* Zr4Pt4Si3Ge (Pm): PBEsol volume per atom 16 Å^3/atom
* MnAuAg (I4mm), (110) surface plane, 9.4 Å thick film: PBEsol surface energy σ 1.3 J/m²
* V5Ru2Fe (I4/mmm), (100) surface plane, 4.1 Å thick film: PBEsol theoretical bandgap energy 0.0 eV
* In2AlSb3 (Pmmn), (100) surface plane, 12.5 Å thick film: PBEsol work function φ 4.2 eV